DFT results

PET-OMAD-S (machine-learned potential) run on Sr3Cu4Al2 (C2/m), Ba_Sr defect (15-fold site), site fraction 1/9 finished: energy of substitution = 0.28 eV